1. subsurface interstitial C under the ferromagnetic Ni(111) surface, 2.1 C atoms/nm², most stable site 2.15 to 4.3 Å deep: r2SCAN+rVV10 on rescaled rev-vdW-DF2 geometries (remark: the same calculation in rev-vdW-DF2 missed its lab check on pure metals) reaction energy for CH4(g) → C(absorbed) + 2 H2(g) (negative if exothermic) 2.24 eV, relative energy vs. surface C -0.12 eV